## perovskite superlattice with BaTiO$_{3}$ and CaTiO$_{3}$ layered parallel to the (111) plane, 2:2 cation layers per repeat, no external stress
DFT (PBEsol) results
remark: not checked against measurements
energy relative to 0.5 perovskite BaTiO3 + 0.5 perovskite CaTiO3: 155.5 meV per formula unit